First-principles data

Crystal; Symmetry; System; Method; Remark; Result
pyrochlore Sc2Si2O7; Fd-3m; point defect Cd_Sc, 1 out of 8; DFT (r2SCAN); -; "net spin moment of the cell 0.999 μB; largest spin moment on one atom 0.091 μB"
NaBiF6; R-3; neutral F interstitial, 32-atom cell; r²SCAN+D3(BJ)-ATM; -; "net spin moment of the cell 1 μB; largest spin moment on one atom 0.541 μB"
inverse spinel MgIn2O4; Imma; point defect Ag_Mg, 1 out of 4; DFT (PBEsol); doubtful; "net spin moment of the cell 0.101 μB; largest spin moment on one atom 0.046 μB"
tetragonal InAl3P4; P-4m2; point defect Sn_In, 1 out of 4; LAK; doubtful; "net spin moment of the cell 0.456 μB; largest spin moment on one atom 0.083 μB"
Cu2ZnSnSe4; I-42m; Mo substituting for Sn, 1 in 5; TASK; -; "net spin moment of the cell 2 μB; largest spin moment on one atom 1.949 μB"
CsKIn2I4; P2/m; neutral In vacancy (site 1 of 2), 32-atom cell; DFT (r2SCAN); -; "net spin moment of the cell 1 μB; largest spin moment on one atom 0.084 μB"
monoclinic Hf3ZrS5Te3; Pm; point defect V_S⁰ (site 3 of 5), 24-site supercell; BEEF-vdW; doubtful: the moment doesn't fit the electron count, so bands are partly filled on this k-mesh; "net spin moment of the cell 1.331 μB; largest spin moment on one atom 0.217 μB"
MnPt3O8; -; point defect V_O⁰ (next to 1 Mn and 2 Pt) in a sheet, 36-site supercell; DFT (r2SCAN); not the ground state; "net spin moment of the cell 9 μB; largest spin moment on one atom 2.880 μB"
trigonal TiMn2O6; P-31m; point defect O_i⁰, 27-site supercell; r²SCAN+rVV10; not the ground state; "net spin moment of the cell 18 μB; largest spin moment on one atom 2.573 μB"
D03-ordered Fe3Al; -; point defect Au_Fe (next to 8 Fe), 1 out of 24; DFT (r2SCAN); doubtful; net spin moment of the cell 57.39 μB
rhombohedral InGaZnO4; R3m; point defect Re_Zn, 1 out of 4; TASK; doubtful; "net spin moment of the cell 0.105 μB; largest spin moment on one atom 0.011 μB"
8H-ZnS; P63mc; point defect Bi_S (site 1 of 4), 1 out of 32; MS1; doubtful: the moment doesn't fit the electron count, so bands are partly filled on this k-mesh; "net spin moment of the cell 0.556 μB; largest spin moment on one atom 0.162 μB"
tetragonal Cu2GaAlTe4; I-42m; point defect Mn_Cu, 1 out of 8; DFT (r2SCAN); doubtful: the moment doesn't fit the electron count, so bands are partly filled on this k-mesh; "net spin moment of the cell 4.75 μB; largest spin moment on one atom 4.422 μB"
cubic Mn2CoAl; F-43m; point defect Ag_Mn (next to 4 Al and 4 Mn), 6.25% Ag doping; optB88-vdW; doubtful: the moment doesn't fit the electron count, so bands are partly filled on this k-mesh; "net spin moment of the cell 53.85 μB; largest spin moment on one atom 3.172 μB"
wolframite InTaO4; P2/c; Ca substituting for In, 1 in 4; DFT (PBEsol); -; "net spin moment of the cell 0.999 μB; largest spin moment on one atom 0.102 μB"
trigonal Cd4Zn2S3Te3; P3m1; point defect Ga_Cd (site 2 of 4), 1 out of 12; DFT (r2SCAN); doubtful: the moment doesn't fit the electron count, so bands are partly filled on this k-mesh; "net spin moment of the cell 0.778 μB; largest spin moment on one atom 0.206 μB"